According to HSE06, C_Si near the interface of 4H-SiC(11-20) capped with nitrided SiO$_{2}$ (2.3 Å into 4H-SiC from interface 1, site bonded to 3 C + 1 N) (remark: one site in one model; this method missed its lab check) has an effective U for charge state 0 of 3.74 eV and an effective U for charge state -1 of -0.08 eV.